## GaAlAs2 (P-4m2) with Cd on 12.5% of the Ga sites (1.4×10²¹ cm⁻³), ordered alloy, periodic array of neutral dopants, at the undoped r2SCAN lattice, no spin-orbit coupling
HSE06 on r2SCAN geometries results
remark: this method missed its lab check
Burstein–Moss shift of the undoped host at the same hole concentration in the rigid-band approximation: 0.389 eV
optical effective mass of the undoped host at the same hole concentration in the rigid-band approximation: 0.494 m_e
bare plasma frequency ω$_{p}$ of the pristine host under rigid-band p-type doping to the same carrier density: 1.95 eV

## reaction HCl + Al(OH)2(NH2)(H2O) → NH3 + AlCl(OH)2(H2O) in aqueous solution, pure water as a continuum only, non-dissociated solutes at 1 mol/L
DLPNO-CCSD(T)/CBS//B3LYP-D4 plus ωB97M-V/SMD solvation results
remark: checked against only a few measurements
change in Gibbs energy on reaction at 25 °C: -12.3 kJ mol⁻¹

## extra thallium atom in porous organosilicate glass (SiCOH) with a 2:3 methyl-to-Si ratio, mean over the most stable site of each cell
HSE06 on r2SCAN geometries results
remark: not checked against measurements; the glass is a bond-switching model
trap level E$_{t}$ − E$_{v}$ (+/0): 5.01 eV

## gas-phase reaction SiHCl(OCH$_{3}$)$_{2}$ + CH$_{3}$OH → SiH(OCH$_{3}$)$_{3}$ + HCl
PBE0-D3(BJ)//ωB97X-D3(BJ) results
ΔH of reaction at 298 K: -2.9 kJ mol⁻¹

## hydrogen-covered germanium (001) 2×1 surface, reaction CH3(g) + H* → CH4(g) (abstraction by a radical) at a surface Sn atom next to Ge, periodic surface cell, 2.56 nm²
RPBE//r2SCAN+rVV10 results
remark: not checked against measurements; an electron probably moves on adsorption; the surface has already gained unpaired spins
adsorption energy prior to reaction, negative for binding: -0.48 eV

## CF2 adsorbed on bare diamond(100), with symmetric dimers (2×1), coverage 0.99 per nm², intact
r2SCAN+rVV10 results
remark: a lower magnetic state wasn't used
shortest C(ads)–C(surf) bond: 1.50 angstrom
largest Δd(C-F) on adsorption: 0.031 angstrom

## a-Ga-Zn-O (cation ratio Ga:Zn = 1:2), Ga atom (bonded to 4 O; 3.75 Å from the defect) at an O vacancy holding one H (charge +1; as H on metal; the missing O was bonded to 4 Zn; nearest metals Zn at 1.7 Å, Zn at 1.9 Å, Zn at 2.1 Å, Zn at 2.4 Å and Zn at 3.4 Å)
LAK on r2SCAN geometries results
remark: such values missed their lab check; a learned potential made the glass
⁷¹Ga NMR quadrupolar coupling parameter C_Q: 21.6 MHz

## Si(001)–HfO$_{2}$ interface, added P atom (bonded to 1 O at 1.66 Å and 2 Si at 2.32 to 2.33 Å; 0.4 Å into the Si from the interface) at a Si dangling bond (backed by two Si and one O) with P in place of the Si (charge 0; 0.4 Å into the Si from the interface) in a stack
hybrid DFT (HSE06) results
remark: one small model of the interface
ground-state IAO charge of P: 0.34 e

## beta-Si$_{3}$N$_{4}$, P$_\text{Si}$–Ti$_\text{Si}$ pair, charge -2, spin 1/2, about C1 symmetry, nucleus: Ti with 4 N at 1.93 to 1.99 Å, part of the defect and with the most spin
hybrid DFT (HSE06) results
remark: transition-metal guests' couplings missed their lab check; much of the isotropic part may be the PAW potential's error; the orbital term is left out, and may be large
smallest-magnitude principal value of the ⁴⁷Ti hyperfine tensor: 2.67 MHz
principal titanium-47 hyperfine parameter of intermediate magnitude: 47.2 MHz
principal value of A(⁴⁷Ti) with the largest magnitude: 49.5 MHz
core spin-polarisation contribution to the ⁴⁷Ti Fermi contact term: 53.3 MHz

## diamond cubic Si, B$_\text{Si}$–C$_\text{i}$ pair, spin-polarized, total moment 0 μB at charge state +1 and 1 μB at charge state 0
DFT (r2SCAN) results
remark: one charge would lose its carrier to a band; this method missed its lab check
trap level E$_{t}$ − E$_{v}$ (+/0): -0.18 eV
trap depth E$_{c}$ − E$_{t}$ (+/0): 0.96 eV

## a-In-Zn-O (cation ratio In:Zn = 5:1), In atom (bonded to 5 O; 2.51 Å from the defect) at interstitial H (charge -1; as a hydroxyl; nearest metals In at 2.5 Å, In at 2.6 Å, In at 2.6 Å, In at 2.8 Å and In at 2.9 Å)
HSE06 on r2SCAN geometries results
remark: such values missed their lab check, which had only other elements; a learned potential made the glass; it may ionize in a larger cell; metals trap two of the electrons, and in HSE06 such forms are almost never as stable as charge +1
¹¹⁵In C_Q: -272 MHz

## a-In-Zn-O (cation ratio In:Zn = 1:3), Zn atom (bonded to 4 O; 3.38 Å from the defect) at an O vacancy holding one H (charge -1; as H on metal; the missing O was bonded to 2 In and 1 Zn; nearest metals Zn at 1.9 Å, In at 2.1 Å, In at 2.2 Å, Zn at 2.6 Å and Zn at 2.9 Å)
LAK on r2SCAN geometries results
remark: such values missed their lab check; a learned potential made the glass; it may ionize in a larger cell; metals trap two of the electrons, and in HSE06 such forms are almost never as stable as charge +1
zinc-67 quadrupolar coupling C_Q: 49.4 MHz

## Ca+Ti co-substituted rocksalt Al$_{0.67}$Sc$_{0.33}$N (cation-site fractions: 2.08% Ca, 2.08% Ti), zero external stress, random alloy modelled by one Al$_{30}$Sc$_{16}$TiCaN$_{48}$ SQS
HSE06 on r2SCAN+rVV10 geometries results
remark: not checked against measurements
valence band edge relative to the wurtzite VBM, with levels aligned at the anions: 1.22 eV
shift of the conduction band minimum from its wurtzite-phase value, referenced to the anions: -0.97 eV

## otherwise H-covered 4H-SiC(0001), reaction PH3(g) → PH2* + H* (dissociative adsorption) at two neighbouring top atoms (bare Si and bare Si), periodic surface cell, 0.98 nm²
HSE06-D3(BJ)//r2SCAN+rVV10 results
remark: r2SCAN+rVV10 missed its lab check on barriers; a spin crossing wasn't calculated
activation energy from the adsorbed state: 0.08 eV
energy barrier of the reverse step: 2.35 eV

## AlN with dual cation substitution by Ca (16.7%) and Hf (16.7%) in the layered-hexagonal (h-BN-type) phase, layers held planar, in-plane lattice fixed to that of wurtzite (0001) at +2% biaxial strain, one Al$_{32}$Ca$_{8}$Hf$_{8}$N$_{48}$ special quasirandom structure
r2SCAN+rVV10 results
remark: not checked against measurements
cell parameter a: 3.364 angstrom
c-axis lattice parameter: 4.539 angstrom

## amorphous oxide with a metal composition of In:Ga:Zn = 2:3:1, In atom (bonded to 6 O; 3.33 Å from the defect) at an O vacancy holding one H (charge +1; as H on metal; the missing O was bonded to 1 In, 1 Ga and 2 Zn; nearest metals Zn at 1.9 Å, Zn at 2.0 Å, Ga at 2.1 Å, In at 2.4 Å and In at 3.3 Å)
DFT (r2SCAN) results
remark: not checked against measurements; a learned potential made the glass; without the cell's charged background, about 0.2 eV higher per unit of positive charge; with the core hole its sign may differ
initial-state In 1s binding energy relative to the average for indium in the defect-free film: -0.25 eV
In 1s BE shift (initial state only, same atom, defective minus pristine): -0.36 eV

## Ni$_{2}$AuSn$_{4}$ in R$\bar{3}$m
hybrid DFT (HSE06) results
remark: not checked against measurements
Fermi surface area (both spin channels included): 24.1 Å⁻²
average Fermi velocity: 10.8 ×10⁵ m/s
DOS at E$_{F}$: 0.303 states/(eV atom)

## amorphous oxide with a metal composition of In:Ga:Zn = 2:1:1, O atom (bonded to 2 In, 1 Ga and 1 Zn; 3.88 Å from the defect) at interstitial H (charge -1; as H on metal; nearest metals In at 1.8 Å, Ga at 1.9 Å, Ga at 2.7 Å, Ga at 3.2 Å and In at 3.2 Å)
HSE06 on r2SCAN geometries results
remark: such values missed their lab check; a learned potential made the glass; the structure isn't a minimum in HSE06; usually not the lowest form at this charge; includes a lasting rearrangement of the glass
oxygen-17 quadrupolar coupling C_Q: 2.56 MHz

## a-Si:H (10% H, H$_{12}$Si$_{108}$ cell), reaction Si-H + NH3 → Si-NH2 + H2 of one molecule with one Si-H bond, at a single 1.5 Å bond chosen to give a low transition state, with the attacked Si bonded to H at 1.50, Si at 2.32, Si at 2.36 and Si at 2.37 Å and the departing H bonded to 1 Si
r2SCAN+rVV10 results
remark: barely checked against measurements; a learned potential made the glass; probably about 0.2 eV too low, to judge by coupled cluster on molecules; the highest of 2 saddles
barrier to reaction from the molecule's energetically most favourable state beside the bond: 0.81 eV

## substitutional C on the Si site near the interface of nitrided SiO$_{2}$ on 4H-SiC(11$\bar{2}$0), 2.3 Å from interface 1, 4H-SiC side
HISS results
remark: one site in one model; shallow levels aren't counted
q(E$_{F}$ = E$_{VBM}$), 4H-SiC: 1 e
q(E$_{F}$ = E$_{C}$), 4H-SiC: 0.00 e

## the aqueous oxidation of the Si-Si bond of SiH(OH)2-SiH3 (a cluster model of silicon) by peracetic acid with HF, 3 further explicit waters, etchant at 1 mol/L, its parts already together, multistep oxidation
LC-ωPBE-D3(BJ)/SMD//B3LYP-D4 results
remark: this method missed its lab check
largest free energy barrier at 25 °C measured from the reactants or any preceding minimum: 85.5 kJ mol⁻¹
log10(k$_{Eyring}$/s⁻¹) per bond at 25 °C with 1 mol/L pre-associated etchant: -2.2

## amorphous oxide with a metal composition of In:Ga:Zn = 2:1:3, O atom (bonded to 1 In and 3 Zn; 3.45 Å from the defect) at interstitial H (charge +1; as a hydroxyl; nearest metals Ga at 2.4 Å, In at 2.5 Å, Zn at 2.6 Å, Zn at 2.7 Å and In at 3.2 Å)
DFT (r2SCAN) results
remark: such values missed their lab check; a learned potential made the glass; includes a lasting rearrangement of the glass
oxygen-17 quadrupolar coupling C_Q: 2.92 MHz
electric field gradient asymmetry parameter: 0.86

## α-cristobalite SiO$_{2}$(101) with 4.9 single Si-OH groups per nm², reaction Al-O-H* + Hf(NMe2)4 → Al-O-Hf(NMe2)3* + HNMe2 (next cycle's ligand exchange; following O-H* + AlMe3 → O-AlMe2* + CH4 and then O-AlMe2* + H2O → O-AlMe(OH)* + CH4 and then O-AlMe(OH)* + H2O → O-Al(OH)2* + CH4; the grafted Al is bonded to one O and one OH of the surface), periodic surface cell, 1.63 nm²
ωB97M-V//r2SCAN+rVV10 results
remark: r2SCAN+rVV10 missed its lab check on barriers; a barrierless path may exist; a higher saddle may lie on the way; a lower path may exist; other bonds change too; the starting surface has a lower form
activation energy from the adsorbed state: 0.71 eV
E$_{TS}$ relative to separated reactants: -1.44 eV
reverse reaction barrier relative to the adsorbed product state: 0.92 eV

## m-HfO$_{2}$, In$_\text{Hf}$–Nb$_\text{Hf}$ pair, charge +1, spin 1/2, about C1 symmetry, nucleus: Nb with 7 O at 1.88 to 2.26 Å, part of the defect, 3.75 Å from the atom with the most spin
hybrid DFT (HSE06) results
remark: transition-metal guests' couplings missed their lab check
⁹³Nb Fermi contact hyperfine coupling a$_{iso}$: -0.55 MHz
dipolar ⁹³Nb hyperfine coupling T (A∥ = A$_{iso}$ + 2T): 0.20 MHz